Computed values

Q: What does r2SCAN meta-GGA give for Ga16Ni3Sc4 (P4/mmm)?
A: The spectral reflectance R(λ) at 450 nm is 62 %, the spectral reflectance R(λ) at 550 nm is 59 %, the spectral reflectance R(λ) at 633 nm is 60 % and the spectral reflectance R(λ) at 650 nm is 60 %.

Task: estimate the r2SCAN meta-GGA result for Rh3Mn2Si (Cmmm).
Answer: E_form -0.67 eV/atom

Task: estimate the r2SCAN meta-GGA result for AlGa8Zn2 (C2/m).
Answer: spectral reflectance R(λ) at 450 nm 80 %, spectral reflectance R(λ) at 550 nm 77 %, spectral reflectance R(λ) at 633 nm 75 % and spectral reflectance R(λ) at 650 nm 74 %

Q: What does r2SCAN meta-GGA give for Sn4IrRuMg2 (Amm2)?
A: The spectral reflectance R(λ) at 450 nm is 46 %, the spectral reflectance R(λ) at 550 nm is 47 %, the spectral reflectance R(λ) at 633 nm is 49 % and the spectral reflectance R(λ) at 650 nm is 50 %.

Q: What does r2SCAN meta-GGA give for SnAu2Sc2 (P4/mbm)?
A: The electron occupation of the 5p subshell per tin atom is 3.1 and the centre of gravity of the occupied Sn 5p states with respect to the Fermi energy is -3.16 eV.

Q: What does r2SCAN meta-GGA give for AcLiP4O12 (C2/c)?
A: The V/N is 13.6 Å³ per atom.

Q: What does r2SCAN meta-GGA give for SrCu4P2 (P42/mnm)?
A: The real part of the dielectric function at 633 nm is 8.3 and the Im(ε) at 633 nm is 18.

Q: What does r2SCAN+SOC give for C28H29NO5 (P1)?
A: The magnitude of the valence-band spin splitting is 0.00 meV and the conduction-band spin splitting is 0.00 meV.

Q: What does r2SCAN shifted to the HSE06 gap+SOC give for K2HfSnTe4 (P2/m)?
A: The direct-transition absorption onset at α = 10 × 10⁴ cm⁻¹ is 1.45 eV, the absorption coefficient at 589 nm from direct transitions is 36 per μm and the ideal PCE at 0.5 μm absorber thickness (direct transitions only) is 4.6 %.

Q: What does r2SCAN+U give for Cs2MnSiO4 (Cmc21)?
A: The average spin moment ms per Mn site including the moments it induces is 5 μ_B.

Q: What does r2SCAN meta-GGA give for Mn6VTi5 (Immm)?
A: The ρλ figure of merit along the worst transport axis is 12.3 ×10⁻¹⁶ Ω m² and the spin polarization of the current is -22 %.

Task: estimate the r2SCAN meta-GGA result for Sm3NiGaS7 (P63).
Answer: me* (∥ ab) 6.0 m_0 and electron effective mass along c 4.0 m_0

Task: estimate the HSE06 hybrid DFT result for IrF4 (P21/c).
Answer: largest absolute integrated magnetization in any Ir atomic sphere 0.47 μ_B and largest absolute integrated magnetization in any F atomic sphere 0.13 μ_B

Task: estimate the r2SCAN+rVV10 result for Bi2Mg2Sr (I4/mmm).
Answer: V/N 30.6 Å³ per atom

Q: What does r2SCAN meta-GGA give for InMgSc (P63/mmc)?
A: The free-carrier plasma energy without interband screening is 3.00 eV, the lowest principal unscreened plasma frequency is 2.67 eV, the lowest plasmon energy ħω_pl is 12.61 eV, the solar absorptance at zero transmittance is 44 %, the visible light transmission (VLT) through a 10 nm film is 21 % and the width of the photon-energy range with hyperbolic dispersion is 0.00 eV.

Q: What does r2SCAN meta-GGA give for FeKS2 (C2/c)?
A: The bulk modulus is 21 GPa.

Task: estimate the r2SCAN meta-GGA result for Al3CuScY2Ge2 (Amm2).
Answer: ρλ figure of merit along the worst transport axis 26.9 ×10⁻¹⁶ Ω m²

Q: What does r2SCAN meta-GGA give for PtMo5Nb6 (Immm)?
A: The interband contribution to ε2 at 3 eV is 22 and the interband contribution to ε2 at 5 eV is 17.

Task: estimate the r2SCAN meta-GGA result for Ga3AgSc2 (P3m1).
Answer: spectral reflectance R(λ) at 450 nm 51 %, spectral reflectance R(λ) at 550 nm 56 %, spectral reflectance R(λ) at 633 nm 55 % and spectral reflectance R(λ) at 650 nm 54 %

Task: estimate the r2SCAN meta-GGA result for ZnNi2La2 (P4/mbm).
Answer: width of the photon-energy range with hyperbolic dispersion 0.00 eV and average interband dielectric loss factor ε″ over the 800–2500 nm band 47

Task: estimate the r2SCAN meta-GGA result for RhRu4FeTi2B2 (P2/m).
Answer: site-resolved magnetic moment (Rh) 0.22 μ_B

Q: What does HSE06 hybrid DFT give for HgCa2AsP (Cmc21)?
A: The calculated smallest direct gap is 1.12 eV, the calculated Eg (with SOC) is 1.11 eV and the calculated min. direct gap (incl. SOC) is 1.11 eV.

Task: estimate the r2SCAN meta-GGA result for RuCo2La (R-3m).
Answer: shear modulus μ 39.7 GPa, Young's modulus 106 GPa, Poisson's ratio σ 0.34, ρ_calc 7.83 g/cm³, B 104 GPa and universal anisotropy factor AU 4.2

Task: estimate the r2SCAN shifted to the HSE06 gap result for KSrCuH4 (P21/m).
Answer: refractive index (589 nm, nearly ⊥ ab plane) 1.91, n (E ∥ b, λ = 589 nm) 1.95 and refractive index n at 5° from [100] (λ = 589 nm) 1.97